Calculated properties

GeSb2Te4(0001)/GdNbO4(010) interface; r²SCAN+rVV10 with HSE06 band edges (remark: 4f levels left out); valence-band offset (GeSb2Te4 minus GdNbO4): 3.40 eV; conduction-band offset (GeSb2Te4 minus GdNbO4): -1.56 eV
CdZnTe2(100) [zincblende (110)]/CaF2(110) interface; r²SCAN+rVV10 with HSE06 band edges; valence-band offset (CdZnTe2 minus CaF2): 4.62 eV; conduction-band offset (CdZnTe2 minus CaF2): -3.34 eV
Hg2GeSe4(001)/ZnSe(100) interface; r²SCAN+rVV10 with HSE06 band edges; valence-band offset (Hg2GeSe4 minus ZnSe): -0.528 eV; conduction-band offset (Hg2GeSe4 minus ZnSe): -1.75 eV
TiN(100)/SnO2(110) interface; r²SCAN+rVV10; closest atomic contact across the interface: 1.95 Å; interface dipole potential: -2.77 eV
MgV2O6(001)/ZnSiN2(100) interface; r²SCAN+rVV10 with HSE06 band edges; valence-band offset (MgV2O6 minus ZnSiN2): -1.71 eV; conduction-band offset (MgV2O6 minus ZnSiN2): -2.61 eV
TiSi(210)/Lu2Ti2O7(100) interface; r²SCAN+rVV10 (remark: this method failed a lab check: work of separation); work of separation per unit area: 1.19 J/m^2
Fm-3m Cu(110) on Cmc21 BaMgF4(010); r²SCAN+rVV10; closest atomic contact across the interface: 2.16 Å; interface dipole potential: 0.926 eV
WSi2(001)/AuSn4(010) interface; r²SCAN+rVV10; work of separation per unit area: 1.48 J/m^2; closest atomic contact across the interface: 2.73 Å; contact potential difference Φ(WSi2) − Φ(AuSn4): 0.222 eV
Fd-3m Mg2GeO4(110) on Fm-3m GeTe(110); r²SCAN+rVV10 with HSE06 band edges; valence-band offset (Mg2GeO4 minus GeTe): -3.72 eV; conduction-band offset (Mg2GeO4 minus GeTe): 1.25 eV
I-4 ZnAl2Se4(100) on I41/a BaMoO4(001); r²SCAN+rVV10 with HSE06 band edges; valence-band offset (ZnAl2Se4 minus BaMoO4): 0.323 eV; conduction-band offset (ZnAl2Se4 minus BaMoO4): -1.97 eV
KDyS2(10-14)/Ge(110) interface; r²SCAN+rVV10; work of separation per unit area: 0.588 J/m^2; closest atomic contact across the interface: 2.45 Å; interface dipole potential: -1.47 eV
Au(111)/Cs2PtCl6(111), coincidence cell 2; r²SCAN+rVV10 with HSE06 band edges (remark: this method failed a lab check: a barrier's change between two metals on one substrate); electron injection barrier: 0.568 eV; hole injection barrier: 2.59 eV
ilmenite-type CaSnO3(0001)/MgF2(101) interface; r²SCAN+rVV10; work of separation per unit area: 0.657 J/m^2; closest atomic contact across the interface: 2.35 Å; interface dipole potential: -1.34 eV
β-Al0.25In0.5Ga1.25O3/β-Al0.75In0.5Ga0.75O3 heterojunction on β-Al0.25In0.5Ga1.25O3(−201); a dielectric-dependent hybrid + SOC; conduction-band offset (β-Al0.75In0.5Ga0.75O3 minus β-Al0.25In0.5Ga1.25O3): 0.223 eV; calculated band gap of β-Al0.25In0.5Ga1.25O3: 4.55 eV; calculated band gap of β-Al0.75In0.5Ga0.75O3: 4.88 eV
hexagonal Si3N4(0001)/SnS2(0001) interface; r²SCAN+rVV10 with HSE06 band edges; valence-band offset (Si3N4 minus SnS2): 1.47 eV; conduction-band offset (Si3N4 minus SnS2): 4.98 eV
In2Si2O7(110)/Ar(111) interface; r²SCAN+rVV10; work of separation per unit area: 0.147 J/m^2; closest atomic contact across the interface: 3.11 Å; interface dipole potential: 0.230 eV